crystal; space group; method; result
K2PtU3O12; R-3m; r²SCAN; effective mass of electrons in the (001) plane 13 mₑ
Na3B3O5(OH)2; Pnma; r²SCAN; "electron effective mass along [010] 0.45 mₑ; me* along a 0.62 mₑ; electron effective mass along [001] 0.71 mₑ"
TlTiF4; C2/c; r²SCAN+U; "electron effective mass along an axis tilted 24 degrees from [10−1] 5.9 mₑ; electron effective mass along [010] 7.7 mₑ; electron effective mass along an axis tilted 22 degrees from [101] 13 mₑ"
MgIn2Se4; P-42m; r²SCAN+rVV10; "effective mass of electrons in the (001) plane 0.17 mₑ; electron effective mass along [001] 0.20 mₑ"
perovskite LaTmO3; -; r²SCAN; "me* along a 2.2 mₑ; electron effective mass along [010] 2.3 mₑ; electron effective mass along [001] 8.9 mₑ"
TlMnScF6; P312; r²SCAN+U; "effective mass of electrons in the (001) plane 0.73 mₑ; electron effective mass along [001] 0.67 mₑ"
K2ZrCl4F2; C2/m; r²SCAN+rVV10; "electron effective mass along [010] 1.3 mₑ; electron effective mass along [001] 2.2 mₑ"
C4H10N8O6; P-1; r²SCAN+rVV10; me* along a 11 mₑ
Cs2Bi2MnS5; Pnma; r²SCAN+rVV10; "electron effective mass along [001] 0.26 mₑ; electron effective mass along [010] 0.73 mₑ"
Ba3La2UAs6; C2/m; r²SCAN+rVV10; "electron effective mass along [010] 18 mₑ; me* along a 20 mₑ; conduction-band effective mass normal to the (001) plane 28 mₑ"
Li4ReO5; P-1; r²SCAN; "electron effective mass along an axis tilted 3 degrees from [11−1] 2.4 mₑ; electron effective mass along an axis tilted 19 degrees from [111] 3.9 mₑ; electron effective mass along an axis tilted 18 degrees from [1−10] 17 mₑ"
(NH4)2VO(P2O7); P4bm; r²SCAN+U+rVV10; effective mass of electrons in the (001) plane 19 mₑ